Calculated properties

Within r2SCAN+rVV10, a top Si atom (originally bonded to 4 O) carrying 3 CF3COO (the surface has 3 H on its O atoms) on a-SiO₂, 1.4 free OH per square nanometre (1.45 nm² cell) (remark: a state may be metastable; another bridge of the slab opens too; one patch of a glass that a learned potential made; the site is in a strained three-membered ring; the surface is metastable, as it has a lower form) is found to have a Bader charge of the Si atom of 3.34 e, a sum of the Bader charges of the ligands of -2.55 e, a Δz(Si), outward positive of 2.06 angstrom, a minimum Si-surface bond length of 1.58 angstrom and a number of remaining Si–surface bonds of 1.